Computed values

PBEsol run on TaWSe4, 2D sheet finished: vacuum work function = 5.46 eV
LDA run on VS2, 2D sheet, constrained to the NbS2 lattice finished: vacuum work function = 6.34 eV
PBEsol run on NbSSe, 2D sheet (remark: doubtful) finished: vacuum work function = 5.88 eV
optB88-vdW run on ordered PdSe0.5Te0.5, 2D sheet (remark: doubtful) finished: vacuum work function = 5.51 eV
PBEsol run on NdLaTe6, 2D sheet (remark: doubtful) finished: vacuum work function = 4.98 eV
PBEsol run on TaMo3S8, 2D sheet finished: vacuum work function = 5.85 eV
LDA run on TiSnSe4, 2D sheet, +1.2% equibiaxial in-plane strain finished: vacuum work function = 5.89 eV
HSE06 run on TiSeTe, 2D sheet (remark: doubtful: this k-mesh is coarse for a metal) finished: vacuum work function = 4.73 eV